Computed values

Compound & Space group & Functional & Result \\
\hline
AlSi3 & I-42d & r²SCAN & average volume per atom 21.7 Å3/atom \\
Sr3V2MoGe3 & P21/c & r²SCAN & density 5.19 g/cm3; signed distance to the hull of all other phases (positive above) 64 meV per atom; atomisation energy per atom 4.03 eV per atom; total DOS at the Fermi energy 0.44 per eV per atom \\